Calculated properties

## B4PN3 (P-43m)
revPBE results
remark: doubtful: it includes the strain energy of another functional's geometry
energy of mixing from BN and BP in the F-43m structure: 479.4 meV/atom